DFT results

YLuV2Se8 (space group I-4) by PBEsol (remark: doubtful: the cell and its end members may not have kept one structure) -> YVSe4–LuVSe4 mixing energy (I41/a endmembers as reference) 0.291 meV/atom